{"compound": "non-crystalline InGaZnO4 formed by cooling at 270 kelvin per picosecond", "system": "O atom (neighbours Ga at 1.91 Å (which has 4 O), Zn at 1.94 Å (3 O), Zn at 2.02 Å (3 O), Zn at 2.21 Å (6 O); 3.03 Å from the defect) at an O vacancy (charge 0; the missing O was bonded to 1 In, 1 Ga and 2 Zn; nearest metals Ga at 1.5 Å, In at 1.9 Å, Zn at 2.2 Å, Zn at 2.5 Å and In at 3.5 Å)", "method": "LAK ΔSCF on r²SCAN geometries", "remark": "not checked against measurements; a learned potential made the glass", "core-level O 1s binding-energy shift (relative to its element's mean in the defect-free film) [eV]": 0.52}